DFT results

We ran RPBE on indium monoarsenide (InAs) (F-43m, cubic) (under (001)[110] shear, all other stress components relaxed) and found that its true shear stress at a shear strain of 21% is 5.47 GPa, its true shear stress at a shear strain of 24.5% is 5.95 GPa, its true shear stress at a shear strain of 28% is 6.25 GPa, its true shear stress at a shear strain of 30% is 6.29 GPa, its true shear stress at a shear strain of 31.5% is 6.26 GPa and its true shear stress at a shear strain of 33.2% is 6.17 GPa.